[r2SCAN meta-GGA] zinc-blende ZnS in F-43m, Ag on Zn's site next to Cl on S's site, charge 0, atom: S with 3 Zn at 2.28 to 2.30 Å and 1 Ag at 2.44 Å, 2.4 Å from the defect: net Bader charge on S in the ground state = -0.90 e, defect-induced change in the Bader charge on sulfur = 0.04 e